First-principles data

crystal  symmetry  functional  result
C13H12N4O2S2  P-1  r2SCAN+rVV10  b-axis hole effective mass 6.1 m0; effective hole mass m_h along the reciprocal axis a* 19 m0
Rb5I3Br2  C2/m  r2SCAN+rVV10  bromine electric field gradient (V_zz) -1.13 ×10²¹ V/m²; EFG asymmetry (Br) 0.46; magnitude of e²qQ/h at the Br site 8.44 MHz; highest nuclear quadrupole resonance frequency of bromine 4.37 MHz
Ba5In4  C2/m  r²SCAN  C44 12.4 GPa; C55 5.4 GPa; C66 13.9 GPa; C15 2.0 GPa; C25 -0.7 GPa; C35 -0.5 GPa
C28H28N2O8  P-1  r2SCAN+rVV10  m_e* 16.00 m0